Simulation summary

LDA run on D03 AlFe3 finished: magnetic moment = 1.48 μ_B/atom; vs measured: saturation moment per atom = 1.3 μB
PBEsol run on tetragonal PtIr6Fe (P4/mmm, no. 123) finished: magnetic moment = 0.29 μ_B/atom
PBEsol run on AgCo3 (Pm-3m), on the lattice of RhCo3 finished: magnetic moment = 1.29 μ_B/atom
PBE run on cubic NiIrMn6N2 (Fm-3m, no. 225) finished: magnetic moment = 1.76 μ_B/atom
PBE run on A15 AlV3 finished: magnetic moment = 0.27 μ_B/atom
PBE run on trigonal Ni9PtFeMn (P3m1, no. 156) finished: magnetic moment = 0.99 μ_B/atom
PBE run on Zr3FeAl2C (Fd-3m) finished: magnetic moment = 0.12 μ_B/atom
r²SCAN run on trigonal Ti2Mo2CN3 (P3m1, no. 156) finished: magnetic moment = 0.19 μ_B/atom
PBE run on HfWTi2O8 (P-4m2), +2% biaxial strain in the (110) plane finished: magnetic moment = 0.12 μ_B/atom
PBEsol run on tetragonal NiCoFe2 (P4/mmm, no. 123) finished: magnetic moment = 1.93 μ_B/atom
PW91 run on B2 AuTi finished: magnetic moment = 0.52 μ_B/atom
rev-vdW-DF2 run on CdCl2-type CoCl2 (R-3m), -2.25% biaxial strain in the (0001) plane, other dimensions held finished: magnetic moment = 1.00 μ_B/atom
RPBE run on NiAu (R-3m) finished: magnetic moment = 0.22 μ_B/atom
PBEsol run on Fe2OS (C2/m) finished: magnetic moment = 0.00 μ_B/atom
PBEsol run on monoclinic V3Se4 (C2/m, no. 12) finished: magnetic moment = 0.28 μ_B/atom
PBE run on RuIrCo2 (C2/m), -1.6% uniaxial strain along [010] (remark: doubtful) finished: magnetic moment = 0.61 μ_B/atom